Calculated properties

Compound & Space group & Case & Theory & Remark & Surface formation energy [J m⁻²] \\
\hline
Sr2Ca2Mg & I4/mmm, tetragonal & (110) face, 5.9 Å film & r2SCAN meta-GGA & - & 0.4 \\
Lu2TiO5 & Cmcm, orthorhombic & (001) face, 10.3 Å film & HSE06 hybrid DFT & - & 1.4 \\
NbMnRuIr & F-43m & (110) surface, 6.5 Å film & SevenNet-l3i5 (machine-learned potential) & - & 2.1 \\
Ba4Rh2AuZn & P-6m2 & (11-20) surface, 9.0 Å film & DFT (PBEsol) & - & 0.6 \\
Ge6SiC & Cm & (010) surface, 3.8 Å film & HISS & doubtful: it includes the strain energy of another functional's geometry & 0.8 \\
AmOCl & P4/nmm & (100) surface, 5.9 Å film & r2SCAN meta-GGA & doubtful: it includes the strain energy of another functional's geometry & 0.9 \\
Ca5MgS6 & C2/m & (010) surface, 11.8 Å film & r2SCAN meta-GGA & - & 1.0 \\
Au2Zn2In & I4/mmm, tetragonal & (101) face, 10.7 Å film & HSE06 hybrid DFT & doubtful: it includes the strain energy of another functional's geometry & 0.8 \\
BaSnS3 & Pnma, orthorhombic & (010) face, 7.9 Å film & DFT-LDA & doubtful: it includes the strain energy of another functional's geometry & 0.7 \\
La2PtAs2 & P63/mmc & (10-10) surface, 3.8 Å film & r2SCAN+D3(BJ)-ATM+SOC & doubtful: it includes the strain energy of another functional's geometry & 1.3 \\
Al2NP & R3m, rhombohedral & (11-20) face, 5.2 Å film & DFT (PBEsol) & - & 0.9 \\
ZrSb & Cmcm, orthorhombic & (010) face, 10.4 Å film & r2SCAN meta-GGA & - & 0.9 \\
La3Cr2N6 & I4/mmm, tetragonal & (101) face, 11.2 Å film & HSE06 hybrid DFT & doubtful: it includes the strain energy of another functional's geometry & 0.8 \\
Ba2Sc2Sb2P & I4/mmm, tetragonal & (100) face, 12.3 Å film & r2SCAN meta-GGA & - & 0.7 \\
XA-type Mn2CoGa & - & (110) face, 8.0 Å film & HISS & doubtful: it includes the strain energy of another functional's geometry & 0.9 \\
OsRuP4 & P2/m, monoclinic & (110) face, 10.1 Å film & r2SCAN meta-GGA & - & 1.7 \\
Sc2CuGa2 & P4/mbm & (100) surface, 6.4 Å film & DFT-LDA & doubtful: it includes the strain energy of another functional's geometry & 1.9 \\
AuAg2 & Immm, orthorhombic & (100) face, 5.7 Å film & SevenNet-0 (machine-learned potential) & - & 0.9 \\
Ba3Mg2As4 & C2/m, monoclinic & (010) face, 4.5 Å film & r2SCAN meta-GGA & - & 0.7 \\
CsInBr2 & C2/c & (001) surface, 13.3 Å film & PET-OMAD-S (machine-learned potential) & - & 0.1 \\
Pt2Ni3 & I4/mmm & (101) surface, 10.6 Å film & DFT (PBEsol) & - & 2.4 \\
YZr3C2S2 & P3m1 & (11-20) surface, 8.6 Å film & HSE06 hybrid DFT & doubtful: it includes the strain energy of another functional's geometry & 2.1 \\
TaNbGe & Pnma, orthorhombic & (001) face, 12.7 Å film & BEEF-vdW & doubtful: it includes the strain energy of another functional's geometry & 2.3 \\
Zn3SeTe2 & Cc, monoclinic & (010) face, 18.8 Å film & r2SCAN meta-GGA & - & 0.4 \\